MgCdSe2 (space group #160); PBEsol; calculated minimum direct band gap: 1.247 eV
WVS4 (space group P-6m2); WC (remark: doubtful: it includes the strain energy of another functional's geometry); enthalpy of formation: -1.10 eV per atom
MoReS4 (space group P-6m2); PBE+D3(BJ); enthalpy of formation: -0.68 eV per atom
GaAlNAs (space group #25); PBEsol; maximum distance from As to its first-shell neighbors: 2.386 Å
TiIn (space group Pm-3m), on the lattice of HfIn; PBEsol; electronic density of states near the Fermi level (within about 0.2 eV): 1.360 states/eV per atom; spin polarisation in the vicinity of the Fermi level: 29.54 %; highest spin moment of any atom: 0.594 Bohr magnetons
FePdCo2 (space group #139), +2.4% biaxial strain in the (001) plane; LDA; electronic density of states near the Fermi level (within about 0.2 eV): 1.123 states/eV per atom; mean carrier speed at the Fermi energy: 2.901 10⁵ m/s; spin polarisation in the vicinity of the Fermi level: -70.16 %; highest spin moment of any atom: 2.673 Bohr magnetons
WSeTe, two-dimensional structure; HSE06@PBE; calculated minimum direct band gap: 1.761 eV
Ga4TeSe2S (space group #156), +1.5% biaxial strain in the (0001) plane; PET-MAD-S 1.6+D3(BJ) (machine-learned potential); volume per atom: 25.5 A^3/atom
ThMoB4 (space group #65); PBEsol; calculated band gap: 0.00 eV
Zr3CN2 (space group #12), +3% uniaxial strain along [100]; PBE; calculated band gap: 0.00 eV
Ti2CO2 (space group I4/mmm); r2SCAN+rVV10; volume per atom: 12.6 A^3/atom
In4Ga2As3Sb3 (space group #5), -1.2% uniaxial strain along [001]; r²SCAN; maximum distance from Ga to its first-shell neighbors: 2.662 Å; ⟨ε⊥⟩: 0.411 %